Computed values

RPBE gives C diffusion along the coincidence interface of Ir(111) with Al-terminated α-Al2O3(0001) (matched at 3:1 surface cells, rotated by 30°, Al2O3 strained by -1.1% and -1.1%) (remark: the same calculation in r2SCAN missed its lab check; an idealized interface; the cell's two interfaces act on each other across the thin layer) an energy of the substitutional C above the most stable state of C there of 0.04 eV and an energy of the interstitial C above the most stable state of C there of 0.00 eV.